DFT results

formula & symmetry & case & functional & remark & result \\
\hline
GaAs & F-43m & Sb on As's site at the Ga core of the 30° Shockley partial, Burgers vector 1/6⟨112⟩, line along ⟨110⟩, glide plane (111), core structure: glide set, with its core atoms paired along the line, one defect per 16.0 Å of line & DFT-r2SCAN & this method missed its lab check in Si & binding energy to the dislocation in charge state 0 (positive = attractive) 0.25 eV \\
CH$_{4}$(ads) → CH$_{3}$(ads) + H(ads) over CH$_{3}$-precovered (5.2 per nm²) Ni/Si-terminated NiSi(111) & - & 1.16 nm² cell & harmonic transition-state theory on rev-vdW-DF2 & this method missed its lab check on clean surfaces' barriers & log10 of the rate constant of the forward reaction in s⁻¹ at 200 °C -6.0; log10 of the rate constant of the forward reaction in s⁻¹ at 300 °C -3.1; log10 of the rate constant of the forward reaction in s⁻¹ at 400 °C -1.1; 300 °C reverse rate constant per site at unit coverages, log10(k/s⁻¹) 7.2; log10(s$_{r}$) at 300 °C, with s$_{r}$ the reactive sticking coefficient without blocking by the layer -14.8 \\
second intermediate in the aqueous cleavage of the Si-O bond of SiH(OSiH3)2-OSiH3 (a cluster model of hydrogen silsesquioxane) by HF2⁻ & - & 3 further explicit waters, etchant at 1 mol/L, associative path; at this point: adduct & B3LYP-D4/C-PCM & - & interatomic distance r(Si-O) for the bond to the departing group 1.668 angstrom; interatomic distance between Si and F in the new bond 1.723 angstrom; angle θ between the newly formed bond and the bond to the leaving group (LG) 93 degrees \\
amorphous In-Ga oxide (In:Ga = 1:2) & - & O atom (bonded to 2 In and 1 Ga; 3.83 Å from the defect) at an O vacancy (charge +2; the missing O was bonded to 1 In and 2 Ga; nearest metals Ga at 2.0 Å, Ga at 2.3 Å, In at 2.5 Å, Ga at 2.9 Å and Ga at 3.1 Å) & DFT-r2SCAN & not checked against measurements; a learned potential made the glass; without the cell's charged background, about 0.2 eV higher per unit of positive charge; with the core hole its sign may differ & initial-state O 1s binding energy relative to the average for oxygen in the defect-free film 0.30 eV; initial-state O 1s core-level binding energy shift relative to the same atom in the defect-free structure 0.22 eV \\
O_N point defect near the interface of SiO$_{2}$ on Si$_{3}$N$_{4}$ & - & 0.5 Å into the amorphous Si3N4 from interface 2, at a site bonded to 3 Si & DFT-HSE06 & one site in one model & net magnetic moment (spin only) in charge state 0 1 μ_B; shortest bond length of the O atom, to Si, charge state 0 1.626 angstrom; net atomic charge on the O atom from IAO population analysis, charge state 0 -0.90 e; maximum Hirshfeld spin moment on a single atom (Si), charge state 0 0.45 μ_B \\
zircon-type hafnium(IV) silicate & - & antisite Si on the Hf sublattice paired with B incorporated on the Si sublattice (SiHf–BSi), charge 0, spin 1/2, about C1 symmetry, nucleus: O with 2 Si at 1.67 to 1.86 Å and 1 Hf at 2.24 Å, 2.48 Å from the atom with the most spin & r²SCAN on HSE06 geometries & a lower, rearranged state exists; in a test radical the isotropic part was over 25% off the all-electron value & isotropic part of the ¹⁷O hyperfine tensor -14.6 MHz; anisotropic ¹⁷O hyperfine coupling constant b (A∥ = a + 2b) -7.60 MHz \\
polar Pca2₁ phase of HfO$_{2}$ with 6.25 cat.% Ag and compensating vacancies on 4.69% of O sites & - & stress-free, one quasi-random Hf30Ag2O61 cell & HSE06 on r²SCAN+rVV10 geometries & not checked against measurements & calculated band gap (counting any defect levels) 3.9 eV \\
amorphous oxide of In and Zn in the atomic ratio 1:5 & - & O atom (neighbours Zn at 1.89 Å (which has 4 O), Zn at 1.97 Å (4 O), Zn at 1.98 Å (4 O), Zn at 2.05 Å (4 O)), defect-free, quenched sample 5, 1 eV broadening, energy scale calibrated to ZnO's measured peak & r²SCAN with half a core hole & not checked against measurements; a learned potential made the glass & O K-edge absorption cross section at the 1st of 2 peaks 1.04 Mb; maximum cross-section σ$_{max}$ of O K-edge absorption peak 2 of 2 1.13 Mb \\
bixbyite In2O3 & Ia-3 & Ti on In's site next to interstitial O, charge +2, spin 1/2, on the In site with 6 O at a mean 2.19 Å, about C1 symmetry, nucleus: O with 1 O at 1.31 Å, 1 Ti at 2.13 Å and 1 In at 2.27 Å, part of the defect and with the most spin & DFT-HSE06 & - & smallest-magnitude principal value of the ¹⁷O hyperfine tensor 44.1 MHz; ¹⁷O A-tensor eigenvalue of intermediate magnitude 50.0 MHz; principal component of A(¹⁷O) with the largest absolute value -235 MHz; A$_{iso}$^core(¹⁷O) 79.3 MHz \\
a Ge vacancy near the interface of HfO2 on Ge(001) & - & 4.7 Å into the Ge from interface 1, the upper (001) face of Ge against HfO2, at a site bonded to 4 Ge & HISS & one site in one model; not converged with the cell's size; the same calculation in HSE06 missed its lab check & (0/-1) charge transition level above the Ge VBM 0.29 eV; (-1/-2) charge transition level above the Ge VBM 0.40 eV; (-2/-3) charge transition level above the Ge VBM 0.93 eV \\
V_Ga near the interface of pseudomorphic Al$_{0.25}$Ga$_{0.75}$N on GaN(0001) & - & 4.2 Å into the GaN from interface 2, the N face, (000-1), of GaN against Al0.25Ga0.75N, at a site bonded to 4 N & DFT-HSE06 & one site in one model; a metastable level; the defect moves or rebonds away from this site; includes a wider rearrangement of the stack; this method missed its lab check & +3/+2 trap level above the GaN valence band edge 0.90 eV; thermodynamic transition level (+3/+2), energy below the conduction band edge of GaN 2.31 eV; +3/+2 trap level above the Al$_{0.25}$Ga$_{0.75}$N valence band edge 1.07 eV; thermodynamic transition level (+3/+2), energy below the conduction band edge of Al$_{0.25}$Ga$_{0.75}$N 2.64 eV \\
interstitial Li in amorphous Ni$_{50}$Zr$_{50}$ & - & relaxed from the largest voids, mean over sites & DFT-r2SCAN & not checked against measurements; a learned potential made the glass & incorporation energy with respect to bulk Li 0.72 eV \\